DFT results

We ran B3LYP-D4/C-PCM on the intermediate in the aqueous cleavage of the Zn-Se bond of Zn(OH)(H2O)2-SeH (a cluster model of ZnSe) by H3PO4 (3 further explicit waters, etchant at 1 mol/L, a path on which the metal first binds the new group; at this point: with the bond whole and a new group other than water on the metal) and found that its distance between the central Zn and the leaving Se is 2.401 angstrom.